Calculated properties

LDA against the same structure relaxed again predicts that Heusler Pd2ZrAl (Fm-3m) (compare: structure) has a LDA energy relative to the lower-energy structure reported for its trial of 39 meV/atom.